Simulation summary

Compound, Space group, Case, Method, Remark, Result, measured
Mg3P2, Pn-3m, -, PBE+D3(BJ), doubtful, ⟨ε_∞⟩ 8.189; static refractive index n(0) averaged over directions 2.862, -
Hf4S7Se, P3m1, -, PBE+D3(BJ), doubtful, ⟨ε_∞⟩ 9.495; static refractive index n(0) averaged over directions 3.081, -
Au2BrF, I41md, -, r²SCAN+D3(BJ)-ATM, doubtful, ⟨ε_∞⟩ 5.863; static refractive index n(0) averaged over directions 2.421, -
ordered MgS₀.₅Se₀.₅, P4̄m2, -1% biaxial strain parallel to (001), LDA, -, ⟨ε_∞⟩ 4.470; static refractive index n(0) averaged over directions 2.114; birefringence (n_e − n_o) 0.005, -
Cs2AgSbCl6 double perovskite, Fm-3m, +5.4% shear strain between [110] and [001], PBEsol, -, ⟨ε_∞⟩ 4.848; static refractive index n(0) averaged over directions 2.202, -
InAl2P2As, P3m1, +3.38% shear strain between [1-100] and [11-20], PBE, doubtful, ⟨ε_∞⟩ 9.877; static refractive index n(0) averaged over directions 3.143, -
GeSiO4, F-43m, -, PBEsol, -, ⟨ε_∞⟩ 2.195; static refractive index n(0) averaged over directions 1.481; birefringence (n_e − n_o) 0.000, -
In₂O₃, P3̄m1, -, PBEsol, doubtful, ⟨ε_∞⟩ 6.558; static refractive index n(0) averaged over directions 2.561, "In2O3 (Ia-3): refractive index = 1.95 (at 1250 nm); In2O3 (bixbyite, Ia-3): electronic permittivity = 4.6"